DFT results

According to PW6B95-D3(BJ)//ωB97X-D3(BJ), the product complex of the gas-phase protolysis Ru(dmpd)2 + N2H4 → Ru(NH2NH)(dmpd) + Hdmpd (singlet; Hdmpd: 2,4-dimethyl-1,3-pentadiene, dmpd: 2,4-dimethylpentadienyl) (remark: not checked against measurements) has an enthalpy at 298 K relative to the separated reactants of 59.0 kJ/mol.
According to r2SCAN meta-GGA, a Ga vacancy adjacent to a Si-on-Ga substitution (V_Ga–Si_Ga) in zinc-blende gallium monophosphide [F-43m] (charge -2, Cs symmetry, local vibrational mode: the 2nd highest of 4) has a harmonic wavenumber of 436 cm-1, a harmonic wavenumber (64-site cell, one k-point) of 438 cm-1 and a harmonic wavenumber (³⁰Si in place of ²⁸Si at the defect's Si) of 428 cm-1.
According to DD-RSH-CAM, a P interstitial (P_i) in ordered Mg0.5Zn0.5Se [P-4m2] (alloy with an ordered atomic arrangement) (remark: a lower state may be missing; a charge may not be stable; this method missed its lab check) has a transition level above valence band (+1/0) of 1.97 eV, a transition level below conduction band (+1/0) of 1.78 eV, a transition level above valence band (0/-1) of 2.14 eV and a transition level below conduction band (0/-1) of 1.62 eV.
At the rev-vdW-DF2 level, gaseous Zr2(C7H17N2O)2(OiPr)6 (C7H17N2O has SMILES CN(C)CC([O-])CN(C)C) (from the crystal with space group C2/c, 4 formula units per primitive cell, an ordered model of a disordered crystal) shows a dipole moment of 3.74 D, a mean Zr-O bond length of 2.114 Å, a mean Zr-N bond length of 2.524 Å and a mean bridged Zr-Zr distance of 3.297 Å.
According to HISS, a Si vacancy adjacent to a N-on-C substitution (V_Si–N_C) in 4H-carborundum (hk configuration, C(h) and Si(k) sites, total magnetic moment 2 μ_B for q = -1 and 1 μ_B for q = -2) (remark: from an extrapolated curve; such barriers missed their lab check, and real ones can be far lower) has a classical capture barrier from the configuration-coordinate curves (electron capture at charge -1) of 0.23 eV.
At the r2SCAN with semicore states level, an In atom (bonded to 6 O at 2.05 to 2.38 Å) in amorphous In2O3 (defect-free, quenched sample 6) (remark: such values missed their lab check, which had only other elements; a learned potential made the glass) shows a quadrupole coupling C_Q of ¹¹⁵In of -271 MHz.
According to optB88-vdW//rev-vdW-DF2, PF3 adsorbed on a MnP-type RhSi(011) slab (axes b < a < c), Si-terminated and precovered with 12.6 Si per nm² (simulation cell of 1.58 nm² in the surface plane) (remark: the same calculation in rev-vdW-DF2 missed its lab check on clean surfaces; the search may have missed a lower arrangement of the layer) has an adsorption energy (negative if bound) of -0.39 eV and a change in adsorption energy from the clean surface (positive if weaker) of 0.78 eV.
According to HSE06 hybrid DFT, a Ti-on-Zr substitution adjacent to a Ge-on-Zr substitution (Ti_Zr–Ge_Zr) in monoclinic zirconium(IV) oxide (charge +1, spin 1/2, about C1 symmetry, nucleus: O with 3 Zr at 2.06 to 2.16 Å, 2.78 Å from the atom with the most spin) (remark: a lower, rearranged state exists) has a principal ¹⁷O hyperfine value (smallest in size) of -0.02 MHz, a principal ¹⁷O hyperfine value (middle in size) of 0.09 MHz, a principal ¹⁷O hyperfine value (largest in size) of -14.6 MHz and a core-polarization part of the isotropic ¹⁷O hyperfine coupling of 3.93 MHz.
According to ωB97X-D3(BJ), the reactant complex of the gas-phase oxidative addition IrCp + HCl → IrHCpCl (triplet state) has a Cl-H distance (bond that the reaction breaks) of 1.29 Å, a Cl-H Mayer bond order (bond that the reaction breaks) of 0.94, a Ir-Cl distance (bond that the reaction forms) of 2.36 Å, a Ir-Cl Mayer bond order (bond that the reaction forms) of 0.50, a Ir-H distance (bond that the reaction forms) of 3.00 Å and a Ir-H Mayer bond order (bond that the reaction forms) of 0.00.
According to r2SCAN+rVV10, the reaction As-Se + H2 → As-H + H-Se of one molecule with one As-Se bond in As2Se3 with an amorphous structure (attack on the As of an AsSe3 unit at one 2.67 Å bond chosen for a low saddle point, leaving Se shared by 2 As with a bridging angle of 108°) (remark: this method missed its lab check on reaction energies; a learned potential made the glass) has a free energy of reaction (each gas at 1 bar, 25 °C) of 1.06 eV, a free energy of reaction (each gas at 1 bar, 400 °C) of 1.53 eV and a free energy of reaction (each gas at 1 bar, 900 °C) of 2.14 eV.
According to harmonic transition-state theory on r2SCAN+rVV10//rev-vdW-DF2, the reaction SiH2Cl2* → SiH2Cl* + Cl* on Si-terminated CoSi2(111) precovered with 9.0 Cl per nm² (simulation cell of 1.12 nm² in the surface plane) (remark: the same calculation in rev-vdW-DF2 missed its lab check on clean surfaces' barriers; the surface itself rearranges; the barrier may be too high, as the path starts above the reactants' lowest state; may include a further rebuilding of the surface) has a log10 of the forward rate constant in s⁻¹ (200 °C) of -24.6, a log10 of the forward rate constant in s⁻¹ (300 °C) of -18.5 and a log10 of the forward rate constant in s⁻¹ (400 °C) of -14.2.
At the r2SCAN+rVV10 level, hexafluoroacetylacetone (enol) adsorbed on hydroxylated monoclinic HfO2(001), with 7.6 bridging OH per nm² (non-dissociative adsorption, θ = 0.95 nm⁻²) (remark: not checked against measurements; at best metastable, as a reacted form is lower in r2SCAN+rVV10) shows an adsorption energy (negative if bound) of -1.20 eV.
According to r2SCAN ΔSCF, an O atom (neighbours Ga at 1.85 Å (which has 4 O), In at 2.14 Å (5 O), In at 2.32 Å (6 O), In at 2.33 Å (6 O)) in amorphous In-Ga oxide (In:Ga = 2:1) (defect-free, quenched sample 6) (remark: not checked against measurements; a learned potential made the glass) has a core-level O 1s binding-energy shift (relative to its element's mean in the defect-free film) of 0.17 eV.
At the HSE06 on r2SCAN geometries level, an O atom (bonded to 3 In and 1 Ga; 3.31 Å from the defect) at interstitial H (charge -1; as a hydroxyl; nearest metals In at 2.6 Å, Ga at 2.7 Å, In at 2.8 Å, Ga at 2.8 Å and In at 2.8 Å) in amorphous In-Ga-Zn-O (In:Ga:Zn = 2:2:1) (remark: such values missed their lab check; a learned potential made the glass; metals trap two of the electrons, and in HSE06 such forms are almost never as stable as charge +1; includes a lasting rearrangement of the glass) shows a quadrupole coupling C_Q of ¹⁷O of 2.61 MHz.
According to ωB97M-V with measured sublimation enthalpies and rev-vdW-DF2's formation energy of the solid, the reaction 5 Ti(N(CH3)2)4(g) + 3 SiH3CH3(g) → Ti5Si3(s) + 20 CH3NCH2(g) + 13 H2(g) + 3 CH4(g) (remark: this method missed its lab check) has a reaction enthalpy at 298 K of 19.48 eV.
At the r2SCAN molecular dynamics level, the recoil ejection of Ge from the surface of O/Ge(100) at a coverage of 3.1 nm⁻² (substrate initially bare with p(2×2) buckled dimers) (kick along the outward normal to the Ge atom, which has 1 Ge-Ge and 3 Ge-O bonds to the surface and is outermost, 1.28 nm² cell at 0 K, one trajectory after a recoil of 4.322 eV, the departing fragment being the kicked atoms with any ligands that hung on them, less any that have broken away) (remark: may be off, as the trajectory didn't conserve energy well) shows a kinetic energy of the departing fragment along the normal (at 235.39 fs) of 0.23 eV.